First-principles data

amorphous In-Ga oxide (In:Ga = 1:5), Ga atom (bonded to 4 O; 3.96 Å from the defect) at an O vacancy (charge 0; the missing O was bonded to 3 Ga; nearest metals Ga at 1.5 Å, Ga at 2.0 Å, Ga at 2.1 Å, In at 3.5 Å and Ga at 3.7 Å) / r2SCAN meta-GGA (remark: not checked against measurements; a learned potential made the glass; with the core hole its sign may differ) / initial-state Ga 1s binding-energy shift (relative to its element's mean in the defect-free film) 0.24 eV / initial-state Ga 1s binding-energy shift (relative to the same atom without the defect) -0.05 eV
amorphous InGaZnO_x (In/Ga/Zn molar ratio 2/3/1), Ga atom (bonded to 4 O; 3.96 Å from the defect) at an O vacancy (charge 0; the missing O was bonded to 1 In and 2 Ga; nearest metals Ga at 1.6 Å, In at 1.7 Å, Ga at 2.8 Å, Ga at 3.2 Å and Ga at 3.6 Å) / r2SCAN meta-GGA (remark: not checked against measurements; a learned potential made the glass; includes a lasting rearrangement of the glass; with the core hole its sign may differ) / initial-state Ga 1s binding-energy shift (relative to its element's mean in the defect-free film) -0.36 eV / initial-state Ga 1s binding-energy shift (relative to the same atom without the defect) 0.03 eV
amorphous InGaZnO_x (In/Ga/Zn molar ratio 3/2/1), Ga atom (bonded to 4 O; 3.10 Å from the defect) at an O vacancy (charge +2; the missing O was bonded to 2 In, 1 Ga and 1 Zn; nearest metals In at 2.5 Å, Zn at 2.5 Å, In at 2.6 Å, Ga at 3.1 Å and Ga at 3.1 Å) / r2SCAN meta-GGA (remark: not checked against measurements; a learned potential made the glass; without the cell's charged background, about 0.2 eV higher per unit of positive charge; with the core hole its sign may differ) / initial-state Ga 1s binding-energy shift (relative to its element's mean in the defect-free film) -0.42 eV / initial-state Ga 1s binding-energy shift (relative to the same atom without the defect) -0.18 eV
amorphous ternary oxide containing indium and gallium in a mole ratio of 1 to 2, Ga atom (neighbours O at 1.86, 1.93, 2.05 and 2.11 Å; H at 1.56 Å; nearest metal Ga at 3.02 Å; 1.56 Å from the defect) at an O vacancy holding one H (charge -1; as H on metal; the missing O was bonded to 1 In and 2 Ga; nearest metals Ga at 1.6 Å, In at 1.7 Å, Ga at 2.1 Å, Ga at 3.2 Å and Ga at 3.8 Å) / r2SCAN meta-GGA (remark: not checked against measurements; a learned potential made the glass; metals trap two of the electrons, and in HSE06 such forms are almost never as stable as charge +1; without the cell's charged background, about 0.2 eV higher per unit of positive charge; with the core hole its sign may differ) / initial-state Ga 1s binding-energy shift (relative to its element's mean in the defect-free film) -0.23 eV / initial-state Ga 1s binding-energy shift (relative to the same atom without the defect) -0.14 eV
amorphous In-Ga-Zn oxide (In:Ga:Zn = 1:4:1), Ga atom (bonded to 5 O; 3.43 Å from the defect) at an O vacancy holding one H (charge +1; as H on metal; the missing O was bonded to 1 In and 3 Ga; nearest metals Ga at 1.9 Å, Ga at 2.1 Å, Ga at 2.5 Å, In at 2.5 Å and Ga at 3.2 Å) / r2SCAN meta-GGA (remark: not checked against measurements; a learned potential made the glass; without the cell's charged background, about 0.2 eV higher per unit of positive charge; with the core hole its sign may differ) / initial-state Ga 1s binding-energy shift (relative to its element's mean in the defect-free film) 0.38 eV / initial-state Ga 1s binding-energy shift (relative to the same atom without the defect) 0.30 eV
amorphous ternary oxide containing indium and gallium in a mole ratio of 1 to 1, Ga atom (bonded to 4 O; 3.00 Å from the defect) at interstitial H (charge +1; as a hydroxyl; nearest metals Ga at 2.4 Å, Ga at 2.4 Å, In at 2.8 Å, In at 2.9 Å and Ga at 3.0 Å) / r2SCAN meta-GGA (remark: not checked against measurements; a learned potential made the glass; includes a lasting rearrangement of the glass; without the cell's charged background, about 0.2 eV higher per unit of positive charge; with the core hole its sign may differ) / initial-state Ga 1s binding-energy shift (relative to its element's mean in the defect-free film) 0.00 eV / initial-state Ga 1s binding-energy shift (relative to the same atom without the defect) 0.10 eV
amorphous In-Ga-Zn oxide (In:Ga:Zn = 2:1:3), Ga atom (bonded to 4 O; 2.71 Å from the defect) at interstitial H (charge -1; as H on metal; nearest metals In at 1.9 Å, In at 2.5 Å, In at 2.5 Å, Zn at 2.5 Å and Ga at 2.7 Å) / r2SCAN meta-GGA (remark: not checked against measurements; a learned potential made the glass; usually not the lowest form at this charge; without the cell's charged background, about 0.2 eV higher per unit of positive charge; with the core hole its sign may differ) / initial-state Ga 1s binding-energy shift (relative to its element's mean in the defect-free film) 0.18 eV / initial-state Ga 1s binding-energy shift (relative to the same atom without the defect) -0.11 eV
amorphous InGaZnO_x (In/Ga/Zn molar ratio 4/2/3), Ga atom (bonded to 4 O; 3.80 Å from the defect) at an O vacancy holding one H (charge -1; as H on metal; the missing O was bonded to 1 In, 1 Ga and 2 Zn; nearest metals Ga at 1.7 Å, Zn at 1.9 Å, Zn at 1.9 Å, In at 2.6 Å and Ga at 3.2 Å) / r2SCAN meta-GGA (remark: not checked against measurements; a learned potential made the glass; metals trap two of the electrons, and in HSE06 such forms are almost never as stable as charge +1; without the cell's charged background, about 0.2 eV higher per unit of positive charge; with the core hole its sign may differ) / initial-state Ga 1s binding-energy shift (relative to its element's mean in the defect-free film) -0.20 eV / initial-state Ga 1s binding-energy shift (relative to the same atom without the defect) 0.16 eV